crystal	symmetry	system	functional	remark	surface formation energy [J m⁻²]
CuAg₇	Cmmm	(100) face, 15.5 Å film	PET-OMat-S (machine-learned potential)	-	0.86
Ag₄SrGe₂	Cmmm	(100) face, 11.0 Å film	HSE	doubtful: it includes the strain energy of another functional's geometry	0.93
ZrZn₂Ge₂	Cmcm	(001) face, 3.8 Å film	HISS	doubtful: it includes the strain energy of another functional's geometry	1.26
AgBa₂O₄	I4/mmm	(001) face, 19.3 Å film	HSE12s	doubtful: it includes the strain energy of another functional's geometry	0.48
RbSbS2	P-1	(010) surface, 9.2 Å film	r²SCAN+SOC	doubtful: it includes the strain energy of another functional's geometry	0.27
V₂Y₂O₇	C2/m	(110) face, 10.7 Å film	GGA-PBEsol	-	0.97
FeAsTe	P21/c	(010) surface, 9.1 Å film	WC	doubtful: it includes the strain energy of another functional's geometry	1.25
BaMg2S3	Immm	(010) surface, 10.3 Å film	WC	doubtful: it includes the strain energy of another functional's geometry	0.54
SnPb₃S₃Se	R3m	(112̄0) face, 4.2 Å film	HSE	-	0.12
ZnTi₅Sb₂	I4/mcm	(101) face, 11.4 Å film	DFT-LDA	doubtful: it includes the strain energy of another functional's geometry	1.97
Sn₃In₈	C2/m	(110) face, 13.0 Å film	r²SCAN	-	0.36
Co₂Fe₇	P3̄m1	(0001) face, 7.3 Å film	vdW-DF2	doubtful: it includes the strain energy of another functional's geometry	2.60
Fe₃Mn	P6₃/mmc	(0001) face, 9.7 Å film	HSE	doubtful: it includes the strain energy of another functional's geometry	1.90
NiCo₃	Pm3̄m	(111) face, 6.0 Å film	MEAM (force field)	-	1.79
SnInZn	F4̄3m	(110) face, 4.6 Å film	r²SCAN+rVV10	-	0.65
Au₆PdMg	I4/mmm	(100) face, 8.0 Å film	EAM (force field)	-	0.96
tin arsenide (SnAs)	P6₃/mmc	(101̄0) face, 10.3 Å film	PET-OMAD-S (machine-learned potential)	-	0.49
Sr₂OTe	Cmcm	(110) face, 8.1 Å film	HISS+SOC	doubtful: it includes the strain energy of another functional's geometry	0.60
NiFe₂Mn	P3m1	(112̄0) face, 3.7 Å film	HSE12s	doubtful: it includes the strain energy of another functional's geometry	1.06
Cd₃BeTe₄	I4̄2m	(100) face, 9.4 Å film	r²SCAN	-	0.75
La₂MgCa	P4mm	(110) face, 5.2 Å film	DFT-LDA	doubtful: it includes the strain energy of another functional's geometry	0.73
Ir₅Mo	C2/m	(110) face, 10.4 Å film	r²SCAN	-	3.32
Si₃C	Cmcm	(001) face, 6.6 Å film	MACE-MPA-0 (machine-learned potential)	-	1.31
silver aluminate (AgAlO₂)	P6₃/mmc	(101̄0) face, 10.0 Å film	PET-MAD-S 1.6 (machine-learned potential)	-	1.00
Au₃RhCa₄	R3̄m	(101̄0) face, 4.3 Å film	GGA-PBEsol	-	0.83
PtNbSi	Pnma	(001) face, 14.7 Å film	GGA-PBEsol	-	2.47
Sn₂Ni₃Sb	Cmcm	(100) face, 11.8 Å film	HISS	doubtful: it includes the strain energy of another functional's geometry	1.43
SiGe₂N₄	P2₁/m	(010) face, 4.5 Å film	GGA-PBEsol	-	2.46
ZrRhPdAl	I-4m2	(100) surface, 4.1 Å film	r²SCAN	-	1.67
Al₂PtSrSi	I4mm	(100) face, 10.5 Å film	SCAN+rVV10	doubtful: it includes the strain energy of another functional's geometry	1.39
CrMo₄V₈	C2/m	(001) face, 9.1 Å film	r²SCAN+rVV10	-	3.50
Cu₅ScY₄	P4/mmm	(110) face, 9.6 Å film	r²SCAN+SOC	doubtful: it includes the strain energy of another functional's geometry	1.19